hybrid DFT (HSE06) predicts that a Si vacancy near the interface of SiO2 on Si(001) (model 3) (2.0 Å into the Si from interface 2, at a site bonded to 4 Si) (remark: one site in one model; one charge is only metastable; a nearby site is lower; a lower state of another sort isn't counted; this method missed its lab check) has a transition level above valence band of Si (+2/+1) of -0.25 eV, a transition level below conduction band of Si (+2/+1) of 1.38 eV, a transition level above valence band of amorphous SiO2 (+2/+1) of 3.90 eV and a transition level below conduction band of amorphous SiO2 (+2/+1) of 3.58 eV.
hybrid DFT (HSE06) gives an O vacancy near the interface of HfO2/SiO2 on Si(001) (0.5 Å into the amorphous SiO2 from interface 2, the first interface of SiO2 with HfO2, at a site bonded to 2 Hf + 1 Si) (remark: one site in one model; one charge is only metastable; the defect moves or rebonds away from this site; a nearby site is lower; a lower state of another sort isn't counted; this method missed its lab check) a transition level above valence band of Si (+2/+1) of 1.63 eV, a transition level below conduction band of Si (+2/+1) of -0.51 eV, a transition level above valence band of amorphous SiO2 (+2/+1) of 5.17 eV, a transition level below conduction band of amorphous SiO2 (+2/+1) of 2.30 eV, a transition level above valence band of amorphous HfO2 (+2/+1) of 4.83 eV and a transition level below conduction band of amorphous HfO2 (+2/+1) of 0.72 eV.